Calculated properties

YAg<sub>2</sub>ScO<sub>4</sub> in P-3m1, positive charge carriers (holes) | r2SCAN+SOC | Seebeck coefficient at 600 K and a carrier concentration of 1e+18 cm⁻³: 830 μV/K | Seebeck coefficient at 600 K and a carrier concentration of 1e+19 cm⁻³: 631 μV/K | Seebeck coefficient at 600 K and a carrier concentration of 1e+20 cm⁻³: 433 μV/K | Seebeck coefficient at 600 K and a carrier concentration of 1e+21 cm⁻³: 238 μV/K
SnI2 in C2/m, electrons | r2SCAN+SOC | Seebeck coefficient at 600 K and a carrier concentration of 1e+18 cm⁻³: -547 μV/K | Seebeck coefficient at 600 K and a carrier concentration of 1e+19 cm⁻³: -353 μV/K | Seebeck coefficient at 600 K and a carrier concentration of 1e+20 cm⁻³: -193 μV/K | Seebeck coefficient at 600 K and a carrier concentration of 1e+21 cm⁻³: -62 μV/K
Bi<sub>6</sub>TeO<sub>12</sub> in R-3, conduction electrons | r2SCAN+SOC | Seebeck coefficient at 600 K and a carrier concentration of 1e+18 cm⁻³: -688 μV/K | Seebeck coefficient at 600 K and a carrier concentration of 1e+19 cm⁻³: -489 μV/K | Seebeck coefficient at 600 K and a carrier concentration of 1e+20 cm⁻³: -291 μV/K | Seebeck coefficient at 600 K and a carrier concentration of 1e+21 cm⁻³: -96 μV/K
norsethite barium magnesium carbonate in R-3c, conduction electrons | HSE06+SOC | Seebeck coefficient at 600 K and a carrier concentration of 1e+18 cm⁻³: -608 μV/K | Seebeck coefficient at 600 K and a carrier concentration of 1e+19 cm⁻³: -412 μV/K | Seebeck coefficient at 600 K and a carrier concentration of 1e+20 cm⁻³: -226 μV/K | Seebeck coefficient at 600 K and a carrier concentration of 1e+21 cm⁻³: -80 μV/K